| Crystal | System | Theory | WF [eV] |
|---|---|---|---|
| Mg2HfZn3 | (101) film, about 12 Å thick ({310} on the underlying cubic axes) | HSE06 | 3.98 |